Simulation summary

1. reaction of SiCl(CH3)3 with CH3SH to form Si(CH3)3(SCH3) and HCl in the gas phase: transition-state theory with Eckart tunneling on ωB97M-V//ωB97X-D3(BJ) (remark: this method missed its lab check on rates) log10 of the reaction probability per collision (100 °C, high-pressure limit) -25.0, log10 of the reaction probability per collision (200 °C, high-pressure limit) -20.8, log10 of the reaction probability per collision (300 °C, high-pressure limit) -18.1, log10 of the reaction probability per collision (400 °C, high-pressure limit) -16.2
2. vapor-phase conversion of SiH2ClCH3 and BH3 into SiH3Cl and BH2CH3 by exchange of ligands: transition-state theory with Eckart tunneling on ωB97M-V//ωB97X-D3(BJ) (remark: not checked against measurements) log10 of the reaction probability per collision (100 °C, high-pressure limit) -13.0, log10 of the reaction probability per collision (200 °C, high-pressure limit) -11.3, log10 of the reaction probability per collision (300 °C, high-pressure limit) -10.2, log10 of the reaction probability per collision (400 °C, high-pressure limit) -9.4